Crystal & Space group & Case & Theory & Remark & Result & lab value \\
\hline
Fe4Pt2Pd2Ni & C2/m & (100) surface plane, 10.7 Å thin film & HSE06 & - & density of states within about 0.2 eV of the Fermi level 0.352 states/eV per atom; spin polarisation near the Fermi level -45.81 %; largest spin moment on one atom 3.570 μB & - \\
Sr2NiGe & R3m & aluminum-on-germanium substitution, 1 out of 7 & MACE-MPA-0 (machine-learned potential) & - & substitution energy 0.88 eV & - \\
PbSnSTe & P-1 & neutral S-on-Sn antisite, 32-atom cell & r2SCAN+SOC & - & calculated gap between filled and empty levels 0.171 eV & - \\
Zr2AlN & R-3m & (11-20) surface plane, 9.6 Å thin film & LDA & - & calculated band gap 0.00 eV & - \\
Ba4CaF10 & I4/m & (101) surface, 10.2 Å film & HSE06 & - & electron affinity 0.98 eV & - \\
Ba2SnBi2 & Immm & - & SevenNet-0 (machine-learned potential) & - & shear modulus (Hill average) 10.34 GPa; Young's modulus (Hill average) 27.74 GPa; Poisson's ratio (Hill average) 0.341; longitudinal speed of sound in a polycrystal 2.505 km/s; transverse speed of sound in a polycrystal 1.230 km/s; elastic Debye temperature 120.8 K & - \\
RbBrF & I4/mmm & - & HSE06 & - & shear modulus (Hill average) 7.16 GPa; Young's modulus (Hill average) 19.09 GPa; elastic constant C11 30.19 GPa; elastic constant C12 10.54 GPa; elastic constant C13 10.68 GPa; elastic constant C33 52.32 GPa & - \\
MgHfNi4 & F-43m & neutral missing nickel atom, 24-atom supercell, referenced to the pure elements & mBEEF & doubtful: it includes the strain energy of another functional's geometry & defect formation energy 2.10 eV & - \\
wurtzite-kesterite Cu2ZnSiS4 & - & antimony-on-silicon substitution, 1 out of 4 & PET-OMat-S (machine-learned potential) & - & substitution energy 2.31 eV & - \\
α-FeSO4 & Cmcm & - & LDA & - & largest spin moment on one atom 3.480 μB & ordered moment = 4.1 μB (orthorhombic, for Fe, 4.2 K) \\
WIr & - & (110) thin film, slab thickness ca. 8 Å, Miller indices {100} in the underlying cubic lattice, Co substitution at the outermost Ir positions & PBEsol & - & mean distance to the nearest neighbour 2.553 Å; height between the outermost atoms 5.473 Å; distance from a replaced site to the nearest atom of the rest of the film 2.539 Å & - \\
CeRuAsO & P4/nmm & (100) surface, 4.1 Å film & MS-B86bl & - & density of states within about 0.2 eV of the Fermi level 0.955 states/eV per atom; spin polarisation near the Fermi level 28.19 %; largest spin moment on one atom 0.510 μB & - \\